Computed values

Sc2CI2 (R-3m, rhombohedral) (initially C2/m) was studied in LDA (VWN) (remark: doubtful: it includes the strain energy of another functional's geometry), where its ΔE relative to P-3m1 equals 0.60 meV atom⁻¹.